## IrCu3Zn in P21/m
r2SCAN meta-GGA results
density of states at the Fermi level with spin-orbit coupling: 0.43 per eV per atom
atomisation energy per atom including spin-orbit effects: 3.90 eV/atom

## Ba4AgI2Br in P2/m
r2SCAN+rVV10 results
calculated band gap in the presence of spin-orbit coupling: 0.00 eV